Computed values

With HSE06 + spin-orbit coupling, we obtain for electrons in Hf3N4 in C2/m an absolute Seebeck coefficient S(T = 600 K) at doping level N = 1e+18 cm⁻³ of -583 uV/K, an absolute Seebeck coefficient S(T = 600 K) at doping level N = 1e+19 cm⁻³ of -386 uV/K, an absolute Seebeck coefficient S(T = 600 K) at doping level N = 1e+20 cm⁻³ of -194 uV/K and an absolute Seebeck coefficient S(T = 600 K) at doping level N = 1e+21 cm⁻³ of -52 uV/K.

Calculations on electrons in BiGaTeO6 in P312 with HSE06 + spin-orbit coupling yield an absolute Seebeck coefficient S(T = 300 K) at doping level N = 1e+18 cm⁻³ of -441 uV/K, an absolute Seebeck coefficient S(T = 300 K) at doping level N = 1e+19 cm⁻³ of -250 uV/K, an absolute Seebeck coefficient S(T = 300 K) at doping level N = 1e+20 cm⁻³ of -106 uV/K and an absolute Seebeck coefficient S(T = 300 K) at doping level N = 1e+21 cm⁻³ of -35 uV/K.

Calculations on BaCu2O2 in No. 141 (at 300 kelvin) with r2SCAN meta-GGA yield a lattice contribution to the thermal conductivity parallel to a of 3.2 W m⁻¹ K⁻¹, a κ_lat (b axis) of 3.2 W m⁻¹ K⁻¹ and a phonon thermal conductivity parallel to c of 2.3 W m⁻¹ K⁻¹.

Calculations on CaAuAl in Pnma with r2SCAN meta-GGA yield a λ of 0.27, a percentage of the electron-phonon coupling constant λ from the three lowest branches of 24 %, a superconducting Tc of 0.00 K, an anisotropic superconducting transition temperature of 0.00 K, an electronic specific heat coefficient γ including electron-phonon enhancement of 3.0 mJ/(K² mol of formula units) and a N(EF) for both spins of 0.33 per eV per atom.

Calculations on K3Eu(PO4)2 in No. 11 with r2SCAN meta-GGA yield an average phonon frequency of the K atoms of 138 cm^-1, an average phonon frequency of the Eu atoms of 129 cm^-1, an average phonon frequency of the P atoms of 633 cm^-1 and an average phonon frequency of the O atoms of 470 cm^-1.

Calculations on In2GeS in No. 122 with HSE06 + spin-orbit coupling yield a relaxation-time-normalized electrical conductivity of the undoped crystal parallel to the a axis at 600 K of 0.0088 ×10¹⁸ per Ω m s, a relaxation-time-normalized electrical conductivity of the undoped crystal parallel to the a axis at 900 K of 0.15 ×10¹⁸ per Ω m s, an undoped electrical conductivity over relaxation time along the c axis at 600 K of 0.0097 ×10¹⁸ per Ω m s and an undoped electrical conductivity over relaxation time along the c axis at 900 K of 0.16 ×10¹⁸ per Ω m s.

Calculations on LuFe2O4 in Pm with r2SCAN+U yield a ΔE_hull of 27 meV per atom and a crystallographic density Dx of 7.46 g/cm^3.

Calculations on Ta2C (tantalum hemicarbide) in No. 62 with r2SCAN meta-GGA (remark: without LO-TO splitting) yield a highest Γ-point phonon frequency of 699 cm^-1.

Calculations on PbCo2(HPO3)3 in No. 8 with r2SCAN+U and HSE06 yield a total (electronic + ionic) dielectric constant of 15.0.

Calculations on HfSnO4 in I41md (at 300 K) with r2SCAN meta-GGA yield a phonon frequency at which cumulative κ_lat reaches 50% of the total of 71 cm^-1 and a phonon frequency at which cumulative κ_lat reaches 90% of the total of 205 cm^-1.

Calculations on hole-type charge carriers in SrSnTe2 in No. 123 with r2SCAN + spin-orbit coupling (remark: The undoped crystal's own electrons and holes change the coefficient by 10 μV/K or more up to 10¹⁸ per cm³ at 600 K and up to 10¹⁹ at 900 K, and the second set's often at heavier doping and lower temperature too. Those values hang on the gap, and on giving electrons and holes the same relaxation time. r2SCAN usually makes a gap too narrow. HSE06 gives these bands a gap of 0.50 eV) yield an absolute Seebeck coefficient S(T = 900 K) at doping level N = 1e+18 cm⁻³ of 133 uV/K, an absolute Seebeck coefficient S(T = 900 K) at doping level N = 1e+19 cm⁻³ of 305 uV/K, an absolute Seebeck coefficient S(T = 900 K) at doping level N = 1e+20 cm⁻³ of 203 uV/K and an absolute Seebeck coefficient S(T = 900 K) at doping level N = 1e+21 cm⁻³ of 98 uV/K.

Calculations on BaAg2GeSe3S in No. 1 with r2SCAN+rVV10 and r2SCAN yield a frequency of the most intense IR-active phonon of 373 cm^-1, an intensity of the strongest IR band of 313 km/mol, a total IR intensity of 1369 km/mol and a wavenumber of the highest-lying longitudinal polar phonon of 389 cm^-1.